* α-In2Se3-type monolayer GaInTe3 (Te-Ga-Te-In-Te, bottom to top), polar form = fourfold metal below, uniform switching path, fixed lattice constants: PBEsol in Quantum ESPRESSO on VASP's geometries (remark: not checked against measurements; just the reversed form's energy, as that has little or no well; the gap closes away from the polar form, so it's sensitive to the k-mesh) polarization reversal barrier out of the polar state 292.65 meV per 5-atom cell